{"compound": "CsK2Au3Bi2", "space_group": "R-3m", "method": "HISS+SOC", "calculated min. direct gap [eV]": 1.298}
{"compound": "TiGe3", "space_group": "I4/mmm", "method": "DFT-LDA", "DOS near EF (about ±0.2 eV) [states/eV per atom]": 0.603, "⟨vF⟩ [10⁵ m/s]": 4.660}